SrPtGe3 (I4mm), -3% biaxial strain in the (001) plane
functional: vdW-DF-cx
near-Fermi-level density of states (DOS, window half-width ≈ 0.2 eV): 0.295 states/eV per atom

InV<sub>3</sub>N (No. 63)
functional: DFT (r2SCAN)
near-Fermi-level density of states (DOS, window half-width ≈ 0.2 eV): 0.766 states/eV per atom